Computed values

Formula, System, Functional, Remark, Result
OH-terminated α-cristobalite SiO2(101) with 4.9 single Si-OH groups per nm², "band of the antisymmetric C-H stretch of CH3 bonded to C (2 modes per cell) at the reacting site after the step O-H* + Hf(MeCp)2Me(OMe) → O-Hf(MeCp)Me(OMe)* + MeCpH, 1.6 nm² supercell", r2SCAN+rVV10, the product may have lower forms, average interatomic distance in the bonds that stretch 1.093 Å; Cartesian interatomic force constant along the bond 29.8 eV/Å²
fully OH-passivated Si(111) (one group on each first-layer atom), "band of the Si-O stretch of OH bonded to Si (4 modes per cell) at the reacting site after the step O-H* + MoO2Cl2 → O-MoO2Cl* + HCl, 1.2 nm² supercell", rev-vdW-DF2, an idealized termination; the product may have lower forms, average interatomic distance in the bonds that stretch 1.677 Å